Compound  Space group  Case  Method  Remark  Result
Y2TiNbSi2  P-4m2  neutral Si vacancy, 24-atom cell  DFT-r2SCAN  -  mean radial displacement of the defect's first coordination shell (positive outward) 0.011 Å; largest host-atom relaxation distance 0.040 Å
PbCd5S2Se4  Cm, no. 8  neutral Cd vacancy (V_Cd) (site 2 of 5), cell size N_atoms = 36  DFT-r2SCAN  -  mean radial displacement of the defect's first coordination shell (positive outward) -0.368 Å; largest host-atom relaxation distance 0.918 Å
coldwellite (Pd3Ag2S)  -  neutral Pd on the S site (Pd_S), cell size N_atoms = 24  DFT-r2SCAN  -  mean radial displacement of the defect's first coordination shell (positive outward) 0.210 Å; largest host-atom relaxation distance 0.414 Å
Sc3N2  P-3m1  neutral N vacancy, 35-atom cell  DFT-r2SCAN  -  mean radial displacement of the defect's first coordination shell (positive outward) 0.080 Å; largest host-atom relaxation distance 0.088 Å
ordered Zr0.5Ti0.5N  P-3m1, no. 164  neutral Ti vacancy (V_Ti), cell size N_atoms = 32  DFT-r2SCAN  -  mean radial displacement of the defect's first coordination shell (positive outward) 0.115 Å; largest host-atom relaxation distance 0.118 Å
Sc3In2Al  P4/mmm, no. 123  neutral Sc on the In site (Sc_In), cell size N_atoms = 24  DFT-r2SCAN  -  mean radial displacement of the defect's first coordination shell (positive outward) 0.026 Å; largest host-atom relaxation distance 0.045 Å
W5MoN6  P3m1  neutral W vacancy (site 5 of 5), 48-atom cell  DFT-r2SCAN  -  mean radial displacement of the defect's first coordination shell (positive outward) -0.023 Å; largest host-atom relaxation distance 0.152 Å
Cd6Se5Te  Pmm2  neutral Cd vacancy (site 4 of 4), 24-atom cell  DFT-r2SCAN  -  mean radial displacement of the defect's first coordination shell (positive outward) -0.121 Å; largest host-atom relaxation distance 0.181 Å
ordered Hf0.5Zr0.5As0.5P0.5  P-3m1, no. 164  neutral Hf vacancy (V_Hf), cell size N_atoms = 32  DFT-r2SCAN  -  mean radial displacement of the defect's first coordination shell (positive outward) -0.033 Å; largest host-atom relaxation distance 0.075 Å
YSc2Zn  P4/mmm, no. 123  neutral Y on the Zn site (Y_Zn), cell size N_atoms = 32  DFT-r2SCAN  -  mean radial displacement of the defect's first coordination shell (positive outward) 0.221 Å; largest host-atom relaxation distance 0.446 Å
Cs2SrCdCl6  Fm-3m, no. 225  neutral Cs vacancy (V_Cs), cell size N_atoms = 30  DFT-r2SCAN  -  mean radial displacement of the defect's first coordination shell (positive outward) 0.104 Å; largest host-atom relaxation distance 0.163 Å
YAgSSe  Cmm2  neutral S-on-Se antisite, 32-atom cell  DFT-r2SCAN  -  mean radial displacement of the defect's first coordination shell (positive outward) -0.069 Å; largest host-atom relaxation distance 0.102 Å
ordered Mg0.25Cd0.5Zn0.25Se  Pm, no. 6  neutral Zn on the Mg site (Zn_Mg), cell size N_atoms = 32  DFT-r2SCAN  -  mean radial displacement of the defect's first coordination shell (positive outward) -0.092 Å; largest host-atom relaxation distance 0.100 Å
ZrTi2VS8  P-1, no. 2  neutral Ti vacancy (Vac_Ti) (site 1 of 2), cell size N_atoms = 36  DFT-r2SCAN  -  mean radial displacement of the defect's first coordination shell (positive outward) 0.094 Å; largest host-atom relaxation distance 0.209 Å
SrCO3  Imm2, no. 44  neutral O vacancy (V_O) (3-fold site), cell size N_atoms = 30  DFT-HSE06  -  mean radial displacement of the defect's first coordination shell (positive outward) -0.206 Å; largest host-atom relaxation distance 0.206 Å
Ta4VMoC4  P-1, no. 2  neutral Ta vacancy (Vac_Ta) (site 1 of 2), cell size N_atoms = 30  DFT-r2SCAN  -  mean radial displacement of the defect's first coordination shell (positive outward) 0.003 Å; largest host-atom relaxation distance 0.088 Å
Y3Rh4In7  P-1, no. 2  neutral Rh on the In site (Rh_In) (site 2 of 4), cell size N_atoms = 28  DFT-r2SCAN  -  mean radial displacement of the defect's first coordination shell (positive outward) -0.049 Å; largest host-atom relaxation distance 0.256 Å
ordered Hg0.25Zn0.75Te  Pm, no. 6  neutral Te vacancy (V_Te) (site 4 of 4), cell size N_atoms = 32  DFT-r2SCAN  -  mean radial displacement of the defect's first coordination shell (positive outward) -0.198 Å; largest host-atom relaxation distance 0.938 Å
tetragonal GeP  I4mm, no. 107  neutral P vacancy (V_P), cell size N_atoms = 32  DFT-r2SCAN  -  mean radial displacement of the defect's first coordination shell (positive outward) -0.072 Å; largest host-atom relaxation distance 0.540 Å
LaRuNiGa2  P4/nmm  neutral Ga vacancy (4-fold site), 30-atom cell  DFT-r2SCAN  doubtful: the cell's symmetry or starting geometry may have kept it from a lower structure  mean radial displacement of the defect's first coordination shell (positive outward) -0.774 Å; largest host-atom relaxation distance 0.781 Å
In5Ga2P5As2  Imm2, no. 44  neutral Ga vacancy (V_Ga) (next to 4 P), cell size N_atoms = 28  DFT-r2SCAN  -  mean radial displacement of the defect's first coordination shell (positive outward) -0.013 Å; largest host-atom relaxation distance 0.109 Å
BaTi2AlO6  Cm, no. 8  neutral Ti vacancy (V_Ti) (5-fold site), cell size N_atoms = 30  DFT-r2SCAN  -  mean radial displacement of the defect's first coordination shell (positive outward) 0.288 Å; largest host-atom relaxation distance 0.551 Å
TiTaNb6  Amm2, no. 38  neutral Ta vacancy (V_Ta), cell size N_atoms = 32  DFT-r2SCAN  doubtful: a label or description may not fit the structure that was computed  mean radial displacement of the defect's first coordination shell (positive outward) -0.051 Å
ordered Hf2.5Ti2.5Ge3  Amm2, no. 38  neutral Ge vacancy (V_Ge) (site 3 of 4), cell size N_atoms = 32  DFT-r2SCAN  -  mean radial displacement of the defect's first coordination shell (positive outward) -0.028 Å; largest host-atom relaxation distance 0.111 Å